First-principles data

[ωB97X-D3(BJ)] post-reaction complex of the abstraction NbCl5 + GeH3 → NbCl4 + GeH3Cl in the gas phase, spin doublet: scissile Nb–Cl bond distance = 2.73 Å, Mayer bond index of the Nb-Cl bond that the reaction cleaves = 0.35, separation of the germanium and chlorine atoms between which the reaction forms a bond = 2.20 Å, Mayer bond order for the germanium–chlorine bond established in the course of the reaction = 0.82
[rev-vdW-DF2] bilayer of α-In2Se3-type In2Te3 (fourfold side down) in AbBcA BcCaB stacking, sites labeled bottom to top, uppercase for anions and lowercase for cations (remark: not checked against measurements; rough, as the gap is nearly or fully closed; a layer's own planes slip at some shifts, so it may keep its form only by symmetry): theoretical band gap = 0.0 eV
[RPBE on rescaled rev-vdW-DF2 geometries] single Zn-for-Ta substitution 3.7 Å deep in the N-terminated ε-TaN(10-11) slab (remark: the same calculation in rev-vdW-DF2 missed its lab check on pure metals): substitutional energy of Zn at the Ta site (μ_Zn and μ_Ta from the pure solids) = 3.67 eV
[HSE06+D3(BJ)] S_O near the amorphous Al2O3/MoS2 monolayer heterointerface, distance to interface 1 = 3.6 Å, in a-Al2O3, Al coordination number 3 (remark: one site in one model; this method missed its lab check): isotropic 33S hyperfine parameter at the most spin-polarized atom in charge state +1 = 29.4 MHz
[transition-state theory with Eckart tunneling on ωB97M-V//ωB97X-D3(BJ)] the gas-phase insertion SiH2Cl2 + GeH2 → GeH3SiHCl2 (remark: this method missed its lab check on rates; a lower saddle may exist; overstated, as the saddle lies below the reactants; may be far slower at low pressure): log10 per-collision reaction probability (HPL, 100 °C) = -3.3, log10 per-collision reaction probability (HPL, 200 °C) = -3.5, log10 per-collision reaction probability (HPL, 300 °C) = -3.6, log10 per-collision reaction probability (HPL, 400 °C) = -3.7
[r2SCAN] Mn diffusion in bulk fcc Ir (remark: this method missed its lab check): activation energy for diffusion (including any defect formation energy) = 4.28 eV
[HISS] N on O's site near the interface of amorphous HfO2 on amorphous InGa3Zn2O8, 1.1 Å into the amorphous HfO2 from interface 1, at a site bonded to 3 Hf (remark: one site in one model; a metastable level in HSE06; the same calculation in HSE06 missed its lab check): E(0/-1) − EV, with EV of amorphous InGa3Zn2O8 = 2.79 eV
[RPBE on rescaled rev-vdW-DF2 geometries] W substituting for one Ti atom 1.3 Å beneath the Si-terminated (021) surface of C49-TiSi2, b the longest axis and a the shortest (remark: the same calculation in rev-vdW-DF2 missed its lab check on pure metals; the real surface would probably be partly covered by its own adatoms): substitutional energy of W at the Ti site (μ_W and μ_Ti from the pure solids) = 1.22 eV, solute segregation energy (zero at the corresponding site 4.5 Å deep, negative where this site is more stable) = -0.24 eV
[r2SCAN+rVV10] pyridine adsorbed on hydroxylated tetragonal SrTiO3(001), SrO-ended, with 3.3 OH that bridge two Sr and 3.3 lattice OH per nm², undissociated, 0.83 molecules/nm² (remark: not checked against measurements; the real surface's reconstruction is left out; the surface is metastable, as it has a lower form): adsorbate binding energy Eb (more negative = stronger binding) = -0.82 eV
[ωB97X-D3(BJ)] metathesis reaction SiF4 + SiCl(CH3)3 → SiClF3 + SiF(CH3)3 in the gas phase: internuclear separation of the reacting Si–F bond in the first reactant = 1.57 Å, Mayer bond order of the reacting Si-F bond in the first reactant = 1.20, Hirshfeld charge of Si in the first reactant = 0.69 e, bond distance d(Si–Cl) (reactant 2, reacting bond) = 2.08 Å, MBO(Si–Cl) for the reacting bond in the second reactant = 1.09, Hirshfeld charge of the silicon atom in the second reactant = 0.39 e
[r2SCAN with semicore states] a-InGaO (In:Ga = 3:1), O atom (bonded to 2 In and 1 Ga at 1.86 to 2.12 Å), sample 7, generated by quenching, no defect introduced (remark: such values missed their lab check; a learned potential made the glass): ¹⁷O C_Q = 6.44 MHz
[ωB97M-V with measured sublimation enthalpies and rev-vdW-DF2's formation energy of the solid] reaction 2 NiCp(NO)(g) + 5/2 [AlH(CH3)2]2(g) → Ni2Al3(s) + 2 AlCp(g) + 2 CO(g) + 3/2 H2(g) + N2(g) + 8 CH4(g) (remark: this method missed its lab check): reaction enthalpy at 298 K = -9.47 eV